amorphous InZnO_x (In/Zn = 5/1), In atom (neighbours O at 2.01, 2.04, 2.18, 2.28 and 2.31 Å; nearest metal Zn at 3.06 Å; 2.42 Å from the defect) at an O vacancy (charge +2; the missing O was bonded to 3 In and 1 Zn; nearest metals Zn at 2.1 Å, In at 2.4 Å, In at 2.5 Å, In at 2.6 Å and In at 3.1 Å) by HSE06 ΔSCF on r²SCAN geometries (remark: not checked against measurements; a learned potential made the glass; without the cell's charged background, about 0.2 eV higher per unit of positive charge) -> ΔBE(In 3d) relative to the In mean in the defect-free film 0.26 eV